We ran ωB97X-D3(BJ) on gaseous Nb(SiBrCl2)Br4 and found that its electric dipole moment is 0.22 D.

When the (Y(Ti)–N(O)) defect complex in anatase (titanium dioxide) (charge +1, C1 symmetry, local vibrational mode: the only one, mainly a stretch of O-N) is calculated with r2SCAN (remark: its lab check passed, but had no case like this), the harmonic wavenumber is 1136 cm^-1, the localised-mode wavenumber in the harmonic approximation for ¹⁵N rather than ¹⁴N on the defect's N site is 1116 cm^-1 and the harmonic frequency ω with an O atom 1.35 Å away from the defect's N labeled as ¹⁸O instead of ¹⁶O is 1108 cm^-1.

We ran RPBE on diffusion of the Si self-interstitial in bulk tetragonal MoSi2 (remark: the same calculation in r2SCAN missed its lab check) and found that its migration barrier E_m is 0.38 eV.

When a surface O atom (bonded to H and 2 Zr; donating an H bond to O; 0.7 Å below the surface's top heavy atom; one of 4 alike) of OH-terminated m-ZrO2(001) (7.5 bridging OH nm⁻²) is calculated with PBEsol ΔSCF on r2SCAN+rVV10 geometries (remark: its lab check passed, but had no case like this), the O 1s ionization potential (IP, relative to vacuum, aligned to one experimental line) is 536.39 eV and the ΔBE(O 1s) vs. the substrate peak is 1.26 eV.

We ran rev-vdW-DF2 on NH adsorbed on Ru(10-15) (1.35 nm² surface supercell) (remark: at best metastable in rev-vdW-DF2) and found that its electron work function at a surface coverage of 15.5 nm⁻² is 3.36 eV and its mean Bader partial charge summed over each adsorbate, at 15.5 adsorbates per square nanometer is -0.61 e.

We ran transition-state theory with Eckart tunneling on r2SCAN-D4//ωB97X-D3(BJ) on the gas-phase addition WOF4 + SiH4 → WH(SiH3O)F4 (remark: not checked against measurements; may be far slower at low pressure) and found that its base-10 logarithm of the limiting high-pressure rate constant k_∞ in cm³ molecule⁻¹ s⁻¹ at 100 °C is -27.1, its base-10 logarithm of the limiting high-pressure rate constant k_∞ in cm³ molecule⁻¹ s⁻¹ at 200 °C is -24.1, its base-10 logarithm of the limiting high-pressure rate constant k_∞ in cm³ molecule⁻¹ s⁻¹ at 300 °C is -22.1 and its base-10 logarithm of the limiting high-pressure rate constant k_∞ in cm³ molecule⁻¹ s⁻¹ at 400 °C is -20.7.

When the reaction SiMe3(NMe2) → SiMe3* + NMe2* (dissociative adsorption) on bare Cu(111) (0.88 nm² cell) is calculated with rev-vdW-DF2//r2SCAN+rVV10 (remark: not checked against measurements), the binding energy before reaction (negative if bound) is -0.66 eV and the energy of reaction, from isolated reactants to product is -0.04 eV.

When an O atom (bonded to 1 In, 1 Ga and 2 Zn; 3.88 Å from the defect) at an O vacancy holding one H (charge +1; as H on metal; the missing O was bonded to 2 Ga and 1 Zn; nearest metals Ga at 1.9 Å, Zn at 1.9 Å, Ga at 2.4 Å, Ga at 2.4 Å and Ga at 3.4 Å) in amorphous In-Ga-Zn-O (In:Ga:Zn = 2:1:1) is calculated with LAK on r2SCAN geometries (remark: such values missed their lab check; a learned potential made the glass), the ¹⁷O QCC (C_Q) is 2.18 MHz.

We ran harmonic transition-state theory on optB88-vdW//rev-vdW-DF2 on the reaction CH3NH2* → CH3* + NH2* on Si-terminated NbSi2(10-12) (remark: the same calculation in rev-vdW-DF2 missed its lab check on barriers) and found that its lg(k_rev/s⁻¹) at 300 °C, site-normalised, unit coverages is -10.9 and its log10 of the reactive sticking probability at 300 °C is -7.1.

We ran r2SCAN on a freestanding 4.04-nm-thick (111)-oriented thin film of nickel disilicide (Fm-3m, No. 225) (39 atomic planes, both surfaces ending in Si 0.78 Å above the adjacent Ni plane as cut, current in the [10-1] direction at 300 K, from atomic-sphere projections) and found that its relative surface-state contribution to the ballistic conductance (states with over 75% weight within 5 Å of the surface) is 11 %.

When single O adatom on a freestanding 1T-SnSe2 monolayer is calculated with dielectric-dependent range-separated hybrid r2SCAN (remark: the same atoms are lower as another defect; such values missed their lab check), the (0/2+) charge transition level above the VBM is 0.44 eV, the (0/2+) charge transition level below the CBM is 1.92 eV and the (+2/0) transition level referenced to vacuum is -6.61 eV.

When the (V(O)–La(Hf)) defect complex in monoclinic hafnium oxide (P21/c, No. 14) (charge -2, spin 1/2, on the O site with 3 Hf at a mean 2.08 Å, about C1 symmetry, nucleus: Hf with 6 O at 2.03 to 2.31 Å, 3.24 Å from the atom with the most spin) is calculated with HSE06 (remark: hardly checked against measurements for such a metal; the orbital term is left out, and may be large; the isotropic part lacks core polarization), the ¹⁷⁷Hf Fermi contact hyperfine interaction is -27.9 MHz and the axial part (A∥ − A_iso)/2 of the ¹⁷⁷Hf hyperfine tensor is -2.64 MHz.